[PET-OMat-S (machine-learned potential)] Ti2Co3Al (Cmmm), (100) surface, 6.2 Å film: surface energy = 1.95 J/m²
[SevenNet-l3i5 (machine-learned potential)] Co2PdNi4 (No. 160), (11-20) face, t_film = 3.8 Å: surface energy = 2.09 J/m²
[DFT-PBEsol] WIr5Al4 (No. 123), (110) face, t_film = 8.2 Å: surface energy = 2.57 J/m²
[WC] MoIr2Al (P4/mmm), (110) surface, 6.0 Å film (remark: doubtful: it includes the strain energy of another functional's geometry): surface energy = 3.02 J/m²
[PBEsol+D3(BJ)] MgHg2Te3 (Imm2), (010) surface, 6.9 Å film (remark: doubtful: it includes the strain energy of another functional's geometry): surface energy = 0.44 J/m²
[HSE12s] TaIrSi (No. 62), (001) face, t_film = 7.3 Å (remark: doubtful: it includes the strain energy of another functional's geometry): surface energy = 3.30 J/m²
[r²SCAN+rVV10] MoRhP (No. 62), (010) face, t_film = 5.8 Å: surface energy = 2.74 J/m²
[TM] Hf6AlAs2 (No. 189), (10-10) face, t_film = 12.5 Å (remark: doubtful: it includes the strain energy of another functional's geometry): surface energy = 2.08 J/m²
[DFT-PBEsol] Ti4NiGaN2 (No. 187), (11-20) face, t_film = 7.4 Å: surface energy = 2.23 J/m²
[DFT (LDA)] cubic calcium hexafluorozirconate, (001) face, t_film = 12.8 Å (remark: doubtful: it includes the strain energy of another functional's geometry): surface energy = 0.38 J/m²
[DFT (LDA)] CaCu2GaGe (No. 44), (100) face, t_film = 12.0 Å (remark: doubtful: it includes the strain energy of another functional's geometry): surface energy = 1.15 J/m²
[MACE-MPA-0 (machine-learned potential)] Mn2B (I4/mcm), (101) surface, 4.7 Å film: surface energy = 2.89 J/m²